First-principles data

Task: estimate the r2SCAN result for RuIrCo2 in C2/m.
Answer: net spin moment 1.34 μB per atom

Task: estimate the r2SCAN result for CuCdFeF6 in P-31c, trigonal.
Answer: net spin moment 0.56 μB per atom

Task: estimate the r2SCAN+rVV10 result for RuSbBr6 in P-31m (on the lattice of RuIrBr6).
Answer: net spin moment 0.10 μB per atom

Task: estimate the r2SCAN result for Fe2Ir2O7 in Fd-3m, cubic.
Answer: net spin moment 0.99 μB per atom

Task: estimate the PBE result for ScV6Sn6 in P6/mmm, hexagonal.
Answer: net spin moment 0.00 μB per atom

Task: estimate the PW91 result for Fe2Co3Pt3 in R-3m.
Answer: net spin moment 1.54 μB per atom

Task: estimate the WC result for V2O2Se in I4_1md, tetragonal.
Answer: net spin moment 0.49 μB per atom

Q: What does LDA give for manganese metagermanate in R3c, rhombohedral ((0001) in-plane biaxial strain of -3.6%, no out-of-plane cell relaxation)?
A: The net spin moment is 0.00 μB per atom.